Calculated properties

Compound & Space group & System & Method & Average Poisson strain [%] \\
\hline
ZrNbO₄ (zirconium niobium oxide) & P4/mmm & +2.4% uniaxial strain along [001] & GGA-PBE & -0.463 \\
BaMnSb2 & I4/mmm & +1.5% uniaxial strain along [110] & GGA-PBE & -0.363 \\
In₂NAs & R3m & +1% uniaxial strain along [0001] & r²SCAN & -0.276 \\
hexagonal salt of tartar & - & -3% uniaxial strain along [0001] & GGA-PBE & 0.662 \\
Sr3Ru2O7 & I4/mmm & -2.4% uniaxial strain along [001] & GGA-PBEsol & 0.792 \\
Co-Pd compound Co₃Pd & P3̄m1 & +3% uniaxial strain along [0001] & GGA-PBEsol & -0.680 \\
anatase titanium(IV) oxide & - & -1% uniaxial strain along [110] & GGA-PBEsol & 0.435 \\
W₄GaAlC₂ (tungsten gallium aluminum carbide) & P6̄m2 & +0.5% uniaxial strain along [0001] & GGA-PBEsol & -0.230 \\